Computed values

When CeNi$_6$Zn$_6$ (space group Immm, orthorhombic) is calculated with DFT (r2SCAN), the theoretical density is 8.52 g/cc, the formation energy with respect to competing phases is 42 meV/atom, the cohesive energy is 3.39 eV per atom and the density of states at the Fermi level is 0.56 per eV per atom.